Relaxed structures from a DFT study of interstitial O near the interface of amorphous HfO2 on amorphous In2O3

They can include metastable forms and reference structures, such as a clean host or a free molecule. Learned potentials proposed many of the starting structures, and made any amorphous part.

A periodic cell (Hf40In52O159, charge +1, net moment 1 μB), relaxed in HSE06:
251
Lattice="11 0 0 0 11 0 0 0 26.2338" pbc="T T T"
O 10.879 9.505 0.019
Hf 7.703 8.152 0.243
Hf 5.426 5.585 0.26
O 9.511 7.195 0.308
O 5.81 9.506 0.258
O 10.95 4.556 0.425
O 3.743 6.546 0.53
In 9.825 0.237 0.62
O 1.052 0.857 0.558
O 7.736 0.853 0.732
In 1.7 5.726 0.75
O 2.688 3.702 0.962
O 2.764 9.742 1.11
In 5.725 0.389 1.371
In 0.759 2.885 1.368
In 4.271 8.357 1.43
O 3.784 1.327 1.576
O 6.387 7.248 1.627
O 8.633 9.341 1.708
O 9.906 1.967 1.884
In 10.681 8.377 1.929
In 7.956 2.873 2.008
O 5.509 4.69 2.038
O 1.462 7.333 2.153
In 2.121 0.189 2.451
O 6.114 2.082 2.6
In 4.196 3.121 2.666
O 1.022 4.83 2.881
O 8.264 4.747 2.954
O 0.189 10.228 3.089
O 5.626 10.255 3.219
O 1.364 1.994 3.263
In 6.534 5.936 3.381
O 4.17 7.615 3.41
In 7.436 9.228 3.359
In 10.14 5.348 3.587
In 2.335 6.511 3.835
O 10.033 7.449 3.754
In 10.295 1.453 3.909
O 8.26 2.036 4.077
O 3.486 4.533 4.159
O 7.179 7.566 4.449
In 6.344 1.004 4.53
O 2.651 10.6 4.51
O 4.364 2.034 4.627
In 1.575 3.639 4.636
O 10.44 3.452 4.721
In 4.186 9.092 4.888
In 0.774 9.622 5.044
O 7.867 10.471 4.95
O 2.211 8.089 5.348
O 6.41 5.023 5.366
In 8.312 3.591 5.508
O 1.298 5.601 5.585
In 8.952 7.52 5.623
O 10.698 0.5 5.696
O 9.234 5.489 5.667
In 4.794 3.747 5.783
In 3.206 0.912 6.114
O 6.701 2.407 6.201
O 5.071 10.704 6.16
O 1.823 2.567 6.415
O 10.339 8.911 6.453
O 4.627 7.929 6.643
In 8.995 10.567 6.651
In 10.771 4.968 7.009
In 2.626 6.748 7.017
In 6.026 6.342 7.098
O 4.185 5.22 7.216
O 7.579 7.858 7.165
O 4.22 2.364 7.439
O 9.671 3.126 7.425
In 0.346 1.59 7.531
O 1.895 10.915 7.615
In 6.007 1.368 7.831
In 5.74 9.338 7.854
O 7.417 10.769 8.059
O 1.572 5.038 8.155
O 10.078 6.458 8.312
O 10.145 0.099 8.391
In 2.969 3.618 8.515
O 7.278 5.155 8.579
O 1.684 7.706 8.591
In 0.387 9.29 8.597
O 4.74 10.951 8.984
In 8.265 7.169 9.066
O 5.955 7.679 9.112
In 8.722 3.495 9.326
O 1.543 2.159 9.376
In 2.691 0.32 9.581
O 6.647 2.372 9.56
In 0.68 6.088 9.718
O 9.578 8.856 9.695
O 10.453 4.373 9.988
In 8.663 10.801 9.984
In 6.044 4.464 10.133
O 4.057 4.164 10.159
O 1.395 9.974 10.48
O 9.355 1.803 10.618
In 5.666 0.788 10.801
O 6.759 10.001 10.837
In 0.401 2.926 11.079
In 5.705 7.986 11.15
O 7.93 7.282 11.172
O 3.69 1.009 11.309
O 7.827 4.242 11.273
O 3.592 7.452 11.415
O 1.664 4.772 11.518
O 0.46 7.182 11.467
O 5.725 5.866 11.699
In 9.681 8.268 11.803
In 3.651 5.375 11.919
In 1.994 8.615 11.945
O 9.1 10.294 12.072
In 8.319 2.584 12.4
O 6.761 1.202 12.471
In 7.661 5.825 12.711
O 1.055 1.651 12.752
O 10.254 3.686 12.845
In 3.176 2.056 12.983
In 0.232 5.524 12.952
O 4.388 3.665 13.126
O 5.811 8.732 13.14
In 7.225 10.277 13.194
In 10.598 0.04 13.26
O 9.476 6.782 13.393
O 0.201 9.067 13.368
O 3.058 9.079 13.716
O 9.342 1.589 13.992
O 7.23 3.556 14.134
O 3.976 6.038 14.172
O 1.482 4.101 14.282
O 6.648 6.092 14.512
O 3.717 0.937 14.622
Hf 0.158 2.684 14.603
Hf 4.566 7.991 14.603
O 0.793 6.588 14.687
O 8.633 9.237 14.678
Hf 5.37 4.371 14.776
In 2.277 10.418 15.043
O 6.972 0.438 15.107
O 0.553 0.509 15.126
Hf 10.331 8.002 15.086
Hf 2.375 5.554 15.529
Hf 8.004 2.283 15.566
O 9.709 3.67 15.646
O 6.06 8.381 15.845
O 3.578 3.911 15.928
O 1.186 8.74 15.954
O 4.055 9.874 16.143
Hf 5.032 0.831 16.212
O 5.934 2.707 16.21
O 9.206 6.54 16.218
O 3.196 7.33 16.246
Hf 7.129 6.866 16.407
Hf 8.119 10.17 16.46
O 9.208 0.888 16.563
O 0.922 2.43 16.581
O 5.692 5.399 16.674
O 10.085 9.367 16.816
Hf 9.401 4.771 17.289
O 1.655 5.074 17.335
Hf 0.133 0.757 17.416
O 8.04 3.281 17.441
O 6.36 10.886 17.433
O 4.048 9.515 17.532
O 3.642 1.248 17.568
Hf 2.57 3.165 17.634
O 7.794 8.413 17.694
Hf 2.308 8.307 17.791
O 1.512 10.313 17.88
Hf 6.254 4.054 17.995
O 7.642 5.664 18.225
O 0.471 7.412 18.216
O 4.417 3.48 18.543
O 10.576 4.406 18.801
Hf 9.824 8.615 18.783
O 8.469 10.371 18.775
O 1.522 1.668 18.926
O 10.117 1.498 19.044
Hf 6.5 9.69 19.04
O 2.971 6.591 19.232
Hf 2.95 0.129 19.335
Hf 1.102 5.789 19.413
O 5.786 7.859 19.459
O 2.154 3.931 19.614
O 2.935 9.066 19.646
O 9.039 7.19 19.906
O 4.974 10.761 19.856
Hf 0.254 2.881 20.143
O 6.146 4.47 20.068
O 10.482 9.815 20.232
Hf 7.135 6.412 20.256
Hf 8.939 0.552 20.415
Hf 4.123 3.582 20.524
O 7.221 1.765 20.59
Hf 3.982 7.578 20.607
O 3.655 1.656 20.779
O 0.536 7.328 20.756
O 7.182 10.191 20.998
O 0.273 4.851 21.188
O 1.86 10.79 21.245
O 9.603 2.431 21.322
O 8.425 5.12 21.291
Hf 5.652 0.725 21.535
O 5.482 6.604 21.577
Hf 0.881 9.064 21.731
Hf 7.462 3.459 21.822
O 3.253 4.76 21.884
Hf 9.892 6.516 21.882
O 1.102 2.45 21.991
O 7.811 7.566 22.005
O 5.396 2.81 22.114
O 2.792 7.936 22.162
O 9.326 0.078 22.353
O 10.029 8.499 22.655
O 4.261 10.883 22.708
Hf 2.49 1.04 22.804
Hf 8.038 9.528 22.875
Hf 1.324 4.418 23.011
O 6.479 4.739 23.196
Hf 10.242 1.735 23.274
O 0.561 6.372 23.282
Hf 6.575 6.75 23.447
O 6.78 0.274 23.466
O 8.233 2.718 23.481
Hf 4.446 4.406 23.591
O 6.163 8.787 23.642
O 0.839 0.571 23.844
O 3.017 2.83 23.759
O 9.12 6.256 23.919
O 1.157 8.981 23.857
O 10.773 3.604 24
O 4.657 6.395 24.142
Hf 2.637 7.28 24.134
O 2.557 5.207 24.41
Hf 5.038 10.28 24.533
Hf 10.462 7.847 24.715
O 8.557 8.976 24.794
O 3.167 0.457 24.852
O 9.368 1.054 24.992
O 3.512 8.935 24.952
Hf 7.458 1.742 25.093
In 9.419 4.694 25.291
O 5.511 1.126 25.549
O 4.974 3.893 25.495
O 6.923 6.526 25.482
Hf 1.768 10.152 25.536
O 1.226 7.274 25.643
In 3.569 2.272 25.852
O 7.92 3.508 26.147

A periodic cell (Hf40In52O159), relaxed in HSE06:
251
Lattice="11 0 0 0 11 0 0 0 26.2338" pbc="T T T"
O 10.84 9.497 0.006
O 9.527 7.138 0.247
Hf 7.736 8.101 0.212
Hf 5.61 5.469 0.349
O 5.796 9.449 0.304
O 0.043 4.551 0.398
In 1.825 5.696 0.492
O 3.911 6.422 0.524
In 9.841 0.266 0.613
O 1.03 0.824 0.625
O 7.728 0.888 0.752
O 2.738 3.668 1.008
O 2.732 9.656 1.13
In 5.738 0.333 1.419
In 4.253 8.283 1.361
In 0.782 2.915 1.459
O 3.789 1.26 1.628
O 6.566 7.077 1.606
O 8.644 9.311 1.675
O 9.914 1.978 1.923
In 10.724 8.297 1.887
O 1.486 7.166 2.044
In 7.946 2.838 2.057
O 5.594 4.585 2.128
In 2.107 0.14 2.463
O 6.119 2.007 2.657
In 4.207 3.057 2.719
O 1.01 4.702 2.937
O 8.309 4.685 3.027
O 0.226 10.114 3.082
O 1.369 1.931 3.324
O 4.21 7.562 3.341
O 5.666 10.193 3.265
In 6.595 5.89 3.436
In 7.504 9.195 3.356
In 10.18 5.308 3.652
O 10.052 7.412 3.736
In 2.367 6.417 3.76
In 10.298 1.433 3.949
O 8.264 1.988 4.118
O 3.497 4.5 4.182
O 7.2 7.553 4.466
O 2.679 10.546 4.529
In 6.358 0.943 4.585
O 4.367 2.004 4.668
In 1.587 3.588 4.693
O 10.443 3.398 4.812
In 4.227 9.04 4.839
In 0.802 9.55 5.037
O 7.918 10.422 4.96
O 2.247 8.004 5.267
O 6.432 4.997 5.409
In 8.324 3.556 5.543
O 1.278 5.563 5.584
In 8.972 7.495 5.637
O 10.731 0.444 5.706
O 9.244 5.468 5.696
In 4.817 3.715 5.815
In 3.225 0.858 6.144
O 6.708 2.38 6.231
O 5.104 10.684 6.165
O 1.847 2.523 6.459
O 10.374 8.861 6.457
O 4.648 7.917 6.617
In 9.028 10.518 6.671
In 10.773 4.928 7.043
In 2.62 6.706 6.979
In 6.029 6.331 7.132
O 4.189 5.204 7.215
O 7.603 7.838 7.184
O 4.238 2.339 7.464
O 9.665 3.086 7.454
In 0.358 1.55 7.553
O 1.918 10.88 7.643
In 6.023 1.35 7.872
In 5.747 9.326 7.856
O 7.435 10.75 8.056
O 1.583 5.005 8.158
O 10.097 6.432 8.336
O 10.165 0.06 8.408
In 2.973 3.584 8.53
O 7.282 5.136 8.592
O 1.704 7.67 8.563
In 0.419 9.259 8.633
O 4.747 10.936 9.002
In 8.287 7.145 9.083
O 5.941 7.66 9.105
In 8.727 3.477 9.348
O 1.553 2.127 9.39
In 2.708 0.298 9.617
O 6.644 2.356 9.599
In 0.714 6.063 9.734
O 9.597 8.834 9.712
O 10.476 4.339 9.976
In 8.665 10.777 9.999
O 4.063 4.162 10.158
In 6.052 4.452 10.156
O 1.432 9.929 10.494
O 9.35 1.782 10.623
In 5.662 0.777 10.849
O 6.766 10.007 10.814
In 0.41 2.902 11.091
O 7.921 7.268 11.172
In 5.723 7.977 11.151
O 7.843 4.244 11.278
O 3.688 1.005 11.351
O 3.607 7.44 11.421
O 1.661 4.763 11.509
O 0.478 7.169 11.474
O 5.728 5.848 11.716
In 9.686 8.244 11.824
In 3.648 5.352 11.926
In 2.022 8.601 12.002
O 9.095 10.274 12.085
In 8.322 2.587 12.4
O 6.772 1.195 12.513
O 1.033 1.622 12.74
O 10.256 3.672 12.841
In 7.645 5.821 12.759
In 3.137 2.041 13.045
In 0.212 5.511 12.952
O 4.411 3.611 13.123
O 5.858 8.737 13.127
In 7.249 10.278 13.248
In 10.564 0.021 13.306
O 9.46 6.774 13.388
O 0.219 9.051 13.354
O 3.141 9.059 13.753
O 9.305 1.602 14.002
O 7.244 3.674 14.131
O 3.93 5.989 14.112
O 1.539 4.029 14.254
O 6.516 6.224 14.504
Hf 0.157 2.685 14.61
Hf 4.629 7.913 14.588
O 3.678 0.883 14.671
O 0.732 6.477 14.723
O 8.716 9.333 14.717
Hf 5.341 4.388 14.77
O 0.532 0.553 15.113
In 2.235 10.357 15.099
O 6.937 0.463 15.157
Hf 10.432 8.057 15.152
Hf 2.379 5.558 15.526
Hf 7.991 2.334 15.562
O 9.715 3.708 15.64
O 6.08 8.464 15.849
O 3.581 3.904 15.919
O 1.183 8.737 15.855
Hf 5.018 0.838 16.228
O 5.935 2.729 16.204
O 9.169 6.584 16.225
O 3.305 7.272 16.233
O 3.994 9.909 16.35
Hf 7.117 6.92 16.445
Hf 8.118 10.217 16.498
O 9.161 0.963 16.576
O 0.905 2.456 16.601
O 5.718 5.409 16.659
O 10.055 9.522 16.929
Hf 9.409 4.814 17.289
Hf 0.084 0.778 17.404
O 8.049 3.318 17.434
O 1.704 5.092 17.353
O 6.299 10.912 17.533
O 3.684 1.301 17.622
Hf 2.577 3.165 17.645
Hf 2.189 8.376 17.585
O 7.817 8.461 17.691
O 4.002 9.546 17.741
O 1.575 10.452 17.691
Hf 6.262 4.085 17.989
O 0.426 7.395 18.104
O 7.645 5.677 18.245
O 4.407 3.602 18.522
O 10.602 4.458 18.792
Hf 9.844 8.642 18.805
O 8.436 10.404 18.813
O 1.506 1.675 18.965
Hf 6.516 9.628 19.032
O 10.086 1.565 19.051
O 2.994 6.762 19.202
O 5.837 7.754 19.222
Hf 2.877 0.104 19.293
Hf 1.194 5.846 19.373
O 2.175 3.94 19.627
O 2.357 9.119 19.657
O 8.918 7.3 19.931
Hf 0.24 2.934 20.146
O 6.134 4.458 20.107
O 10.515 9.923 20.179
O 4.768 10.131 20.155
Hf 7.078 6.425 20.273
Hf 8.918 0.599 20.412
Hf 4.024 7.989 20.408
O 3.943 1.572 20.504
Hf 4.155 3.565 20.511
O 7.16 1.755 20.608
O 0.417 7.359 20.621
O 7.163 10.197 21.001
O 0.293 4.882 21.185
O 9.57 2.479 21.336
O 8.434 5.12 21.253
O 1.88 10.934 21.292
O 5.384 6.839 21.458
Hf 5.615 0.653 21.552
Hf 0.961 9.113 21.553
Hf 7.421 3.483 21.805
Hf 9.879 6.541 21.829
O 3.213 4.643 21.941
O 1.101 2.476 22.013
O 2.82 8.038 22.022
O 7.775 7.544 22.061
O 5.347 2.794 22.176
O 9.293 0.119 22.357
O 10.028 8.53 22.583
O 4.204 0.005 22.801
Hf 2.377 1.05 22.944
Hf 8.05 9.536 22.864
Hf 1.308 4.439 23.007
O 6.394 4.839 23.068
O 0.694 6.469 23.165
Hf 10.175 1.794 23.294
Hf 6.35 6.855 23.368
O 6.746 0.324 23.481
O 8.166 2.784 23.507
Hf 4.415 4.37 23.603
O 6.13 8.877 23.625
O 1.179 9.08 23.739
O 2.982 2.817 23.861
O 9.315 6.266 23.914
O 4.485 6.416 23.939
O 0.743 0.648 23.952
O 10.734 3.656 23.988
Hf 2.594 7.321 23.954
O 2.472 5.224 24.504
Hf 10.48 7.896 24.619
Hf 5 10.313 24.56
O 8.57 8.983 24.768
O 3.515 8.908 24.918
O 3.107 0.421 24.955
O 9.303 1.119 25.015
Hf 7.407 1.801 25.114
In 9.447 4.763 25.352
O 6.855 6.563 25.366
O 5.031 3.867 25.488
O 5.487 1.109 25.61
O 1.278 7.426 25.578
Hf 1.752 10.049 25.569
In 3.568 2.243 25.909
O 7.877 3.608 26.198

A periodic cell (Hf40In52O159), relaxed in HSE06:
251
Lattice="11 0 0 0 11 0 0 0 26.2338" pbc="T T T"
O 10.875 9.505 0.04
O 9.512 7.185 0.32
Hf 7.711 8.135 0.256
O 5.785 9.473 0.301
O 10.982 4.546 0.417
Hf 5.547 5.523 0.351
O 3.849 6.47 0.544
In 9.825 0.235 0.641
O 1.052 0.855 0.576
In 1.771 5.688 0.613
O 7.731 0.852 0.749
O 2.709 3.68 1
O 2.745 9.711 1.116
In 5.724 0.359 1.409
In 0.76 2.9 1.423
In 4.242 8.318 1.395
O 3.78 1.294 1.615
O 6.494 7.151 1.642
O 8.644 9.347 1.71
O 9.907 1.96 1.91
In 10.715 8.338 1.927
In 7.95 2.857 2.044
O 5.566 4.633 2.122
O 1.488 7.243 2.093
In 2.112 0.167 2.463
O 6.115 2.043 2.628
In 4.198 3.093 2.7
O 1.012 4.756 2.894
O 8.29 4.711 3.018
O 0.22 10.168 3.098
O 1.358 1.959 3.295
O 5.654 10.226 3.256
In 6.578 5.923 3.434
O 4.197 7.601 3.373
In 7.485 9.224 3.379
In 10.17 5.336 3.622
In 2.359 6.469 3.795
O 10.041 7.435 3.752
In 10.293 1.441 3.937
O 8.261 2.007 4.091
O 3.484 4.538 4.17
O 7.195 7.575 4.479
O 2.682 10.575 4.509
In 6.345 0.98 4.555
O 4.355 2.044 4.638
In 1.578 3.62 4.656
O 10.438 3.428 4.762
In 4.225 9.079 4.861
O 7.899 10.458 4.973
In 0.81 9.603 5.067
O 2.244 8.051 5.306
O 6.417 5.029 5.396
In 8.316 3.58 5.508
O 1.264 5.594 5.561
In 8.972 7.51 5.645
O 10.706 0.462 5.698
O 9.236 5.484 5.678
In 4.795 3.755 5.799
In 3.215 0.899 6.115
O 5.109 10.734 6.145
O 6.693 2.418 6.185
O 1.821 2.535 6.409
O 10.368 8.882 6.469
O 4.659 7.958 6.631
In 9.008 10.534 6.682
In 10.761 4.929 7.015
In 2.615 6.718 6.984
In 6.033 6.36 7.113
O 4.189 5.244 7.211
O 7.605 7.87 7.187
O 4.223 2.376 7.435
O 9.643 3.093 7.409
In 0.349 1.557 7.526
O 1.905 10.882 7.567
In 6.012 1.361 7.798
In 5.752 9.343 7.868
O 1.581 4.985 8.114
O 7.421 10.768 8.075
O 10.065 6.409 8.342
O 10.153 0.071 8.404
O 1.659 7.65 8.545
In 2.975 3.589 8.553
O 7.276 5.172 8.569
In 0.376 9.244 8.596
O 4.729 10.963 8.936
In 8.26 7.152 9.095
O 5.967 7.686 9.128
O 1.544 2.113 9.338
In 8.719 3.469 9.315
O 6.644 2.407 9.509
In 2.689 0.285 9.553
In 0.705 6.008 9.699
O 9.553 8.861 9.719
O 10.501 4.259 9.944
In 8.636 10.784 10.029
In 6.063 4.5 10.142
O 4.088 4.158 10.163
O 1.428 9.901 10.393
O 9.303 1.759 10.601
In 5.617 0.892 10.738
O 6.661 10.071 10.832
In 0.405 2.81 11.08
O 7.854 4.265 11.246
O 7.906 7.274 11.2
In 5.67 7.976 11.172
O 3.658 1.067 11.256
O 3.57 7.395 11.267
O 0.423 7.114 11.408
O 1.697 4.731 11.461
O 5.74 5.866 11.74
In 9.665 8.244 11.805
In 3.662 5.381 11.932
In 1.971 8.541 11.87
O 8.918 10.226 12.18
O 6.656 1.339 12.443
In 8.322 2.6 12.373
O 1.116 1.711 12.745
O 10.24 3.645 12.809
In 7.651 5.809 12.773
In 0.253 5.44 12.87
In 3.153 2.141 12.954
O 4.413 3.708 13.127
In 6.993 10.394 13.111
O 5.763 8.741 13.152
O 0.182 8.994 13.233
O 9.504 6.72 13.39
O 3.063 8.941 13.607
In 10.161 10.738 13.756
O 9.267 1.602 13.976
O 7.244 3.672 14.114
O 4.024 6.07 14.198
O 1.523 4.038 14.256
O 3.692 0.948 14.541
Hf 0.179 2.625 14.548
O 0.916 6.496 14.541
O 6.669 6.206 14.601
Hf 4.54 8.068 14.747
Hf 5.383 4.39 14.797
In 2.232 10.398 14.788
O 8.994 9.317 14.899
Hf 10.507 7.837 15.024
O 6.963 0.387 15.09
O 0.533 0.539 15.099
Hf 7.952 2.29 15.539
Hf 2.422 5.493 15.505
O 9.716 3.656 15.601
O 6.486 8.713 15.666
O 1.053 8.873 15.763
O 3.608 3.881 15.93
O 3.845 9.781 16.038
Hf 4.936 0.651 16.168
O 5.922 2.627 16.185
O 9.331 6.511 16.261
O 3.197 7.23 16.266
O 9.163 0.984 16.54
Hf 7.223 6.838 16.499
O 0.936 2.437 16.561
O 5.599 8.086 16.638
Hf 8.175 10.197 16.601
O 5.769 5.331 16.695
Hf 9.451 4.701 17.264
O 10.165 9.826 17.288
Hf 0.09 0.748 17.448
O 8.05 3.255 17.431
O 1.702 5.072 17.352
Hf 2.25 8.578 17.378
O 6.248 10.729 17.436
O 3.699 1.218 17.604
Hf 2.567 3.127 17.632
O 7.983 8.414 17.742
O 1.654 10.487 17.849
Hf 6.266 3.987 18.003
O 0.649 7.522 18.144
O 7.697 5.631 18.23
O 4.413 3.471 18.553
O 10.618 4.441 18.8
Hf 9.982 8.637 18.906
O 8.341 10.5 18.882
O 1.511 1.691 18.959
O 10.094 1.552 19.078
Hf 6.516 9.715 19.131
O 3.217 9.051 19.191
Hf 2.945 0.177 19.372
Hf 1.206 5.835 19.36
O 5.881 7.857 19.45
O 2.137 3.911 19.623
O 3.134 6.293 19.578
O 4.973 10.794 19.903
O 9.028 7.212 19.963
Hf 0.252 2.933 20.144
O 6.159 4.475 20.077
Hf 7.152 6.406 20.252
O 10.467 9.938 20.326
Hf 8.925 0.62 20.469
Hf 4.099 3.682 20.521
Hf 4.022 7.676 20.529
O 0.467 7.473 20.628
O 7.204 1.821 20.651
O 3.666 1.726 20.811
O 7.134 10.237 21.108
O 0.298 4.93 21.173
O 1.943 10.743 21.209
O 8.436 5.137 21.335
O 9.604 2.482 21.369
O 5.462 6.635 21.531
Hf 5.632 0.79 21.569
Hf 0.85 9.108 21.775
Hf 7.44 3.508 21.878
Hf 9.9 6.543 21.863
O 1.106 2.478 21.999
O 3.2 4.715 21.982
O 7.789 7.578 22.058
O 2.775 8.074 22.056
O 5.372 2.874 22.165
O 9.291 0.126 22.42
O 10.004 8.52 22.676
O 4.26 10.933 22.747
Hf 2.49 1.08 22.813
Hf 8.027 9.554 22.912
Hf 1.327 4.454 23.008
O 6.453 4.796 23.232
O 0.688 6.475 23.167
Hf 10.24 1.776 23.299
Hf 6.437 6.819 23.406
O 8.22 2.774 23.541
O 6.771 0.327 23.554
Hf 4.427 4.401 23.633
O 6.137 8.847 23.663
O 0.831 0.579 23.805
O 3.012 2.819 23.828
O 1.14 9.024 23.859
O 10.775 3.642 24.001
O 9.281 6.256 23.95
O 4.532 6.444 23.994
Hf 2.593 7.305 24.032
O 2.494 5.218 24.497
Hf 5.012 10.311 24.566
Hf 10.454 7.87 24.724
O 8.56 9.001 24.829
O 3.145 0.457 24.88
O 3.491 8.931 24.936
O 9.379 1.121 25.04
Hf 7.446 1.751 25.122
In 9.422 4.687 25.318
O 6.874 6.57 25.429
O 4.979 3.904 25.53
O 5.488 1.133 25.613
O 1.239 7.309 25.616
Hf 1.766 10.138 25.556
In 3.562 2.259 25.893
O 7.876 3.564 26.201

A periodic cell (Hf40In52O159, charge -1, net moment 1 μB), relaxed in HSE06:
251
Lattice="11 0 0 0 11 0 0 0 26.2338" pbc="T T T"
O 10.875 9.501 0.033
O 9.523 7.177 0.317
Hf 7.72 8.123 0.252
O 5.78 9.449 0.312
O 10.993 4.545 0.412
Hf 5.596 5.488 0.37
In 1.802 5.671 0.541
O 3.894 6.434 0.536
In 9.828 0.232 0.63
O 1.049 0.853 0.575
O 7.731 0.851 0.747
O 2.716 3.666 1.005
O 2.729 9.697 1.1
In 5.726 0.338 1.409
In 0.76 2.903 1.435
In 4.214 8.299 1.361
O 3.78 1.274 1.617
O 6.552 7.101 1.648
O 8.649 9.342 1.703
O 9.909 1.952 1.911
In 10.732 8.314 1.911
In 7.947 2.835 2.049
O 5.582 4.602 2.146
O 1.502 7.199 2.062
In 2.106 0.152 2.45
O 6.113 2.017 2.634
In 4.196 3.073 2.702
O 1.007 4.721 2.905
O 8.299 4.677 3.046
O 0.231 10.136 3.096
O 1.358 1.939 3.302
O 4.2 7.589 3.342
O 5.664 10.207 3.26
In 6.596 5.904 3.446
In 7.498 9.202 3.372
In 10.179 5.318 3.636
O 10.044 7.417 3.74
In 2.366 6.441 3.774
In 10.294 1.422 3.937
O 8.262 1.979 4.091
O 3.481 4.529 4.17
O 7.202 7.563 4.486
O 2.692 10.557 4.499
In 6.348 0.957 4.557
O 4.348 2.039 4.636
In 1.576 3.602 4.667
O 10.435 3.401 4.773
In 4.238 9.063 4.836
O 7.914 10.433 4.967
In 0.825 9.586 5.068
O 2.255 8.024 5.284
O 6.423 5.019 5.403
In 8.32 3.561 5.506
O 1.248 5.577 5.559
In 8.982 7.494 5.644
O 10.712 0.44 5.694
O 9.242 5.468 5.685
In 4.799 3.748 5.798
In 3.219 0.884 6.108
O 5.119 10.735 6.127
O 6.689 2.408 6.176
O 1.82 2.521 6.419
O 10.383 8.86 6.467
O 4.678 7.959 6.604
In 9.015 10.51 6.681
In 10.754 4.906 7.035
In 2.606 6.696 6.97
In 6.036 6.356 7.119
O 4.188 5.243 7.197
O 7.629 7.858 7.192
O 4.227 2.367 7.425
O 9.631 3.067 7.409
In 0.347 1.532 7.529
O 1.914 10.865 7.548
In 6.014 1.349 7.792
In 5.764 9.34 7.849
O 1.582 4.969 8.111
O 7.426 10.76 8.053
O 10.156 0.043 8.405
O 10.074 6.401 8.353
In 2.96 3.556 8.544
O 1.662 7.627 8.538
O 7.273 5.158 8.565
In 0.363 9.207 8.607
O 4.731 10.948 8.916
In 8.267 7.131 9.108
O 5.959 7.671 9.094
O 1.539 2.083 9.335
In 8.709 3.442 9.324
In 2.693 0.256 9.539
O 6.641 2.392 9.502
In 0.712 5.981 9.712
O 9.554 8.845 9.744
O 10.506 4.221 9.912
In 8.638 10.763 10.048
O 4.078 4.133 10.143
In 6.058 4.48 10.138
O 1.426 9.88 10.377
O 9.296 1.736 10.608
In 5.623 0.88 10.738
O 6.68 10.078 10.794
In 0.398 2.788 11.087
In 5.678 7.96 11.131
O 3.66 1.04 11.235
O 7.845 4.249 11.245
O 7.885 7.26 11.197
O 3.569 7.386 11.247
O 1.671 4.718 11.443
O 0.414 7.099 11.412
O 5.718 5.852 11.702
In 9.652 8.225 11.846
In 3.641 5.35 11.909
In 1.956 8.522 11.864
O 8.902 10.206 12.221
In 8.323 2.598 12.389
O 6.654 1.335 12.452
O 1.115 1.693 12.745
O 10.237 3.622 12.801
In 7.593 5.797 12.822
In 3.148 2.096 12.948
In 0.228 5.426 12.879
O 4.45 3.63 13.081
O 5.803 8.742 13.092
In 6.99 10.403 13.148
O 0.182 8.979 13.273
O 9.469 6.696 13.36
O 3.085 8.917 13.563
In 10.123 10.689 13.831
O 9.262 1.598 13.994
O 7.264 3.744 14.121
O 3.838 5.959 14.061
O 1.51 4.019 14.246
O 3.676 0.881 14.509
O 6.326 6.253 14.496
Hf 0.178 2.604 14.568
O 0.819 6.43 14.602
Hf 4.601 7.889 14.573
In 2.19 10.316 14.741
Hf 5.324 4.345 14.775
O 8.966 9.285 14.98
O 6.957 0.376 15.117
O 0.533 0.504 15.117
Hf 10.419 7.746 15.158
Hf 2.388 5.485 15.507
Hf 7.973 2.34 15.566
O 9.749 3.676 15.634
O 8.78 6.342 15.842
O 6.04 8.473 15.828
O 1.046 8.793 15.827
O 3.572 3.848 15.898
Hf 4.906 0.621 16.148
O 3.771 9.818 16.092
O 5.923 2.642 16.162
O 3.369 7.187 16.212
O 9.173 1.006 16.535
O 0.964 2.414 16.55
Hf 7 6.939 16.522
O 5.676 5.352 16.698
Hf 8.146 10.239 16.653
Hf 9.416 4.847 17.229
O 10.309 6.884 17.179
Hf 2.462 8.651 17.293
O 8.044 3.319 17.426
O 1.779 5.072 17.393
O 10.127 9.859 17.386
O 6.154 10.658 17.409
Hf 0.106 0.731 17.469
O 3.694 1.226 17.601
Hf 2.575 3.102 17.631
O 7.924 8.445 17.727
O 1.653 10.463 17.909
Hf 6.256 4.023 18
O 7.634 5.678 18.258
O 1.033 7.611 18.333
O 4.415 3.466 18.554
O 10.622 4.454 18.774
Hf 10.155 8.465 18.834
O 8.187 10.698 18.818
O 1.504 1.689 18.958
O 10.099 1.544 19.081
Hf 6.486 9.729 19.135
O 3.359 9.069 19.161
O 5.872 7.822 19.346
Hf 2.952 0.193 19.377
Hf 1.266 5.797 19.351
O 2.134 3.876 19.642
O 3.226 6.165 19.669
O 4.989 10.868 19.903
O 9.029 7.23 19.963
Hf 0.224 2.947 20.127
O 6.147 4.479 20.093
Hf 7.162 6.419 20.228
O 10.427 9.88 20.28
Hf 8.925 0.597 20.438
Hf 4.087 3.722 20.516
Hf 4.03 7.662 20.508
O 0.436 7.438 20.642
O 7.208 1.823 20.688
O 3.648 1.752 20.837
O 7.128 10.213 21.113
O 0.297 4.913 21.187
O 1.932 10.739 21.197
O 8.437 5.134 21.315
O 9.593 2.477 21.366
O 5.49 6.694 21.513
Hf 5.631 0.817 21.576
Hf 0.811 9.115 21.741
Hf 7.437 3.515 21.875
Hf 9.894 6.532 21.853
O 1.086 2.469 22.003
O 3.187 4.712 22.015
O 2.752 8.073 22.014
O 7.804 7.572 22.072
O 5.365 2.887 22.183
O 9.305 0.11 22.409
O 10.001 8.512 22.68
O 4.258 10.932 22.746
Hf 2.486 1.083 22.8
Hf 8.038 9.548 22.9
Hf 1.319 4.439 23.012
O 6.445 4.811 23.226
O 0.685 6.465 23.175
Hf 10.238 1.769 23.28
Hf 6.428 6.831 23.397
O 6.775 0.335 23.562
O 8.218 2.792 23.551
Hf 4.427 4.397 23.641
O 6.142 8.854 23.669
O 0.831 0.577 23.807
O 3.001 2.815 23.84
O 1.135 9.027 23.831
O 4.511 6.449 23.945
O 10.774 3.625 24.013
O 9.287 6.242 23.957
Hf 2.585 7.309 23.988
O 2.482 5.221 24.523
Hf 5.01 10.311 24.556
Hf 10.457 7.858 24.711
O 8.566 8.991 24.827
O 3.144 0.449 24.878
O 3.489 8.925 24.917
O 9.373 1.118 25.034
Hf 7.443 1.745 25.113
In 9.423 4.67 25.316
O 6.864 6.573 25.42
O 4.986 3.893 25.534
Hf 1.757 10.127 25.529
O 5.487 1.121 25.621
O 1.258 7.339 25.604
In 3.558 2.244 25.894
O 7.858 3.577 26.216
